Computed values

[r²SCAN] Ni8GeSi7 (Cm, No. 8): N(E) within ~0.4 eV of EF = 0.262 states/eV per atom
[LAK] TiMn2 (P63/mmc): N(E) within ~0.4 eV of EF = 1.117 states/eV per atom
[PBE+D2] bcc elemental tin: N(E) within ~0.4 eV of EF = 0.599 states/eV per atom
[LDA] RuCoNi2Si8 (P4mm), -4.5% biaxial strain in the (100) plane, other dimensions held: N(E) within ~0.4 eV of EF = 0.257 states/eV per atom
[rev-vdW-DF2] VPt2Si3 (Pmc21, No. 26): N(E) within ~0.4 eV of EF = 0.335 states/eV per atom
[PW91] ZrTi7N4 (Cm, No. 8), -1% biaxial strain in the (001) plane: N(E) within ~0.4 eV of EF = 0.533 states/eV per atom, strain energy per atom = 2.527 meV/atom, average in-plane stress (σxx + σyy)/2 (tensile > 0) = -3.095 GPa
[vdW-DF-cx] Co2ZnO3 (C2/m, No. 12), no spin: N(E) within ~0.4 eV of EF = 1.093 states/eV per atom, E − E(FM start) = 303.2 meV per Co atom
[GGA-PBEsol] Sr2FeO3Cl (P4/nmm, No. 129), no spin (remark: doubtful): N(E) within ~0.4 eV of EF = 0.631 states/eV per atom, E − EFM (reference started ferromagnetic) = 677.0 meV per Fe atom
[PBE+D3(BJ)] W3ZrSSe7 (P3m1, No. 156): N(E) within ~0.4 eV of EF = 0.198 states/eV per atom
[r²SCAN] Ti8C5 (R-3m, No. 166), +1.5% biaxial strain in the (0001) plane: N(E) within ~0.4 eV of EF = 0.469 states/eV per atom, strain energy per atom = 7.348 meV/atom, average in-plane stress (σxx + σyy)/2 (tensile > 0) = 6.192 GPa
[r²SCAN] NbSiO4 (P2, No. 3) (remark: doubtful): N(E) within ~0.4 eV of EF = 0.345 states/eV per atom
[PBE+D3(BJ)] SnMoTe4 (P21/m, No. 11), at 3 GPa: N(E) within ~0.4 eV of EF = 0.582 states/eV per atom
[r²SCAN] SbB5P6 (Cm, No. 8): N(E) within ~0.4 eV of EF = 0.136 states/eV per atom
[optB86b-vdW] Nb3SnS8 (Imm2, No. 44) (remark: doubtful): N(E) within ~0.4 eV of EF = 0.567 states/eV per atom
[GGA-PBE] Ga3N2P (P3m1, No. 156), -3% biaxial strain in the (0001) plane, other dimensions held: N(E) within ~0.4 eV of EF = 0.070 states/eV per atom, strain energy per atom = 26.92 meV/atom, average in-plane stress (σxx + σyy)/2 (tensile > 0) = -10.08 GPa
[GGA-PBE] MoReSn2S8 (P3m1, No. 156), -2% biaxial strain in the (0001) plane: N(E) within ~0.4 eV of EF = 0.267 states/eV per atom
[GGA-PBE] Si6CSn5 (Cm, No. 8), -2.4% uniaxial strain along [100]: N(E) within ~0.4 eV of EF = 0.382 states/eV per atom, strain energy per atom = 1.945 meV/atom, uniaxial stress (+ tensile, − compressive) = -0.981 GPa
[GGA-PBE] Ta5Nb3C8 (R3m, No. 160), +1.5% uniaxial strain along [0001]: N(E) within ~0.4 eV of EF = 0.346 states/eV per atom, strain energy per atom = 3.417 meV/atom, uniaxial stress (+ tensile, − compressive) = 6.528 GPa
[LDA] TaPt3Se8 (P2/m, No. 10): N(E) within ~0.4 eV of EF = 0.374 states/eV per atom
[LDA] TaNbN2 (P3m1): N(E) within ~0.4 eV of EF = 0.315 states/eV per atom
[TPSS] tungsten diphosphide (WP2) (Pa-3, No. 205): N(E) within ~0.4 eV of EF = 1.278 states/eV per atom
[GGA-PBE] Li3Ni3AgO8 (R-3m, No. 166), +3% biaxial strain in the (0001) plane (remark: doubtful: the average over energy may be far from the value at the Fermi level itself, and can even change the other way): N(E) within ~0.4 eV of EF = 0.489 states/eV per atom
[GGA-PBEsol] RuCo2Pt2Si10 (I4mm, No. 107), at 12 GPa: N(E) within ~0.4 eV of EF = 0.273 states/eV per atom
[PBE+D3(BJ)] SbB2As3 (P-3m1, No. 164): N(E) within ~0.4 eV of EF = 0.311 states/eV per atom